tetragonal Al2RuNi in I-4m2 by hybrid DFT (HSE06) → formation energy -0.53 eV/atom
NaCd2AlS4 in I-42m by AM05 → formation energy -0.85 eV/atom
MoRu2Ag in P4/mmm by MS-B86bl (remark: doubtful: it includes the strain energy of another functional's geometry) → formation energy 0.35 eV/atom
tetragonal Pt2LaMg2 in I4/mmm by PET-OMat-S (machine-learned potential) → formation energy -0.91 eV/atom
hexagonal tungsten diarsenide (WAs2) in P6_422 by hybrid DFT (HSE06) → formation energy 0.41 eV/atom
orthorhombic PbNa2Sb2 in Ibam by r²SCAN+SOC (remark: doubtful: it includes the strain energy of another functional's geometry) → formation energy -0.23 eV/atom
monoclinic InYLi2SeS3 in Pm by DFT (r2SCAN) → formation energy -1.57 eV/atom
cubic InPdIrHf in F-43m by rSCAN → formation energy -0.74 eV/atom
hexagonal HgZnAg8Ca2 in P-6m2 by hybrid DFT (HSE06) → formation energy -0.17 eV/atom
monoclinic LaSrF5 in C2/c by BEEF-vdW → formation energy -4.18 eV/atom
monoclinic SnGe2Te3 in Cm by hybrid DFT (HSE06) → formation energy -0.12 eV/atom
cubic PbTi3B in Pm-3m by mBEEF → formation energy -0.40 eV/atom